Simulation summary

## Mg4Cu4S5Se3 (R3m, rhombohedral)
PET-OMat-S (machine-learned potential) results
mean atomic volume: 21.5 Å^3/atom

## HfZr (Pm-3m, cubic), at p = 3 GPa
PBEsol results
theoretical band-gap energy: 0.00 eV

## B2NP (R3m, rhombohedral)
PBE results
VRH shear modulus G: 180.8 GPa
E_VRH: 419.9 GPa
stiffness matrix element C11: 414.8 GPa
stiffness matrix element C12: 90.42 GPa
stiffness matrix element C13: 68.05 GPa

## PbCdSSe (P3m1)
mBJ results
harmonic average of the effective mass of holes over crystal directions: 0.791 m_e

## SnZrWS6 (P3m1)
rev-vdW-DF2 results
formation energy: -0.89 eV atom⁻¹

## Ga2AlSb3 (P3m1, trigonal)
PET-MAD-S 1.6+D3(BJ) (machine-learned potential) results
stiffness matrix element C44: 23.57 GPa
Poisson's ratio (Voigt–Reuss–Hill average): 0.276
empirical Vickers hardness estimate: 4.136 GPa
longitudinal sound velocity vl (polycrystalline): 4.149 km s⁻¹
S-wave velocity of the polycrystalline material: 2.309 km s⁻¹
ΘD (elastic): 250.2 K

## Hf2Ti5N7 (Immm, orthorhombic), -3.6% (001) biaxial strain, out-of-plane dimension fixed
PBEsol results
density of electronic states g(E) within roughly 0.4 eV on either side of the Fermi level: 0.351 states/eV per atom
E(ε) − E(0): 62.48 meV/atom
direction-averaged in-plane stress σip (positive for tension): -30.11 GPa

## ZrPtS2Se2, two-dimensional crystal, uniaxially strained in-plane by +3%, normal to a shortest lattice vector, remaining dimensions unchanged
revPBE results
remark: doubtful
EA: 4.73 eV